tetragonal YNi2GeP [I4mm, tetragonal], Va_Ge⁰, cell size N_atoms = 25 by PBEsol+DMFT -> largest lasting magnetic moment of any d shell in the paramagnetic regime 0.071 μ_B, largest instantaneous d-shell moment m_inst 0.981 μ_B